First-principles data

According to HSE, Ga8C3N4 (No. 166) has a computed band gap of 0.00 eV.
According to r²SCAN, SrSnTe2 (No. 6) has a computed band gap of 0.86 eV.
At the HSE level, chalcopyrite cadmium tin phosphide shows a computed band gap of 1.14 eV. In experiments on it, the band gap is 1.2 eV.
At the r2SCAN+rVV10 level, cubic CaGeO3 perovskite (Pm-3m) shows a computed band gap of 1.80 eV.
At the r2SCAN+rVV10 level, K2Au2TiTe4 (P42/mcm) shows a computed band gap of 0.74 eV.
At the r²SCAN level, Li5Hf13N16 (No. 6) shows a computed band gap of 0.00 eV.
At the HSE level, Ba3GeS4 (No. 31) shows a computed band gap of 2.12 eV.
According to vdW-DF3-opt2, As2P9 (C2/c) has a computed band gap of 1.24 eV.